Calculated properties

amorphous Ti-Si-O (cation ratio Ti:Si = 80:20); r²SCAN with HSE06's shift (remark: a learned potential made the glass); calculated Tauc gap energy ET 4.17 eV; refractive index at 633 nm 2.209
amorphous YHfZrSiOx (Y:Hf:Zr:Si = 55:20:20:5); r²SCAN with HSE06's shift (remark: a learned potential made the glass); calculated Tauc gap energy ET 5.43 eV; refractive index at 633 nm 2.040
amorphous HfAlOx (Hf:Al = 53:47); r²SCAN with HSE06's shift (remark: a learned potential made the glass); calculated Tauc gap energy ET 5.82 eV; refractive index at 633 nm 1.919
amorphous TaGeOx (Ta:Ge = 52:48); r²SCAN with HSE06's shift (remark: a learned potential made the glass); calculated Tauc gap energy ET 4.91 eV; refractive index at 633 nm 1.910
amorphous GaLaTeOx (Ga:La:Te = 23:22:55); r²SCAN with HSE06's shift (remark: a learned potential made the glass); calculated Tauc gap energy ET 3.76 eV; refractive index at 633 nm 2.042
amorphous Ga–Ge–Te (8 at.% Ga, 25 at.% Ge and 67 at.% Te); r²SCAN with HSE06's shift (remark: a learned potential made the glass; this method failed a lab check: Tauc gap, between like materials); calculated Tauc gap energy ET 0.586 eV
amorphous GeSe (atomic ratio Ge:Se = 20:80); r²SCAN with HSE06's shift (remark: a learned potential made the glass; this method failed a lab check: Tauc gap, between like materials); calculated Tauc gap energy ET 1.74 eV
amorphous Ge43Si17Se40; r²SCAN with HSE06's shift (remark: a learned potential made the glass; this method failed a lab check: Tauc gap, between like materials); calculated Tauc gap energy ET 0.829 eV